* amorphous Ga-Zn oxide (Ga:Zn = 1:5), Zn atom (bonded to 5 O; 2.64 Å from the defect) at interstitial H (charge +1; as a hydroxyl; nearest metals Zn at 2.4 Å, Zn at 2.5 Å, Zn at 2.5 Å, Zn at 2.6 Å and Zn at 2.8 Å): HSE06 on r2SCAN geometries (remark: such values missed their lab check; a learned potential made the glass; includes a lasting rearrangement of the glass) C_Q (e²qQ/h) of ⁶⁷Zn 10.5 MHz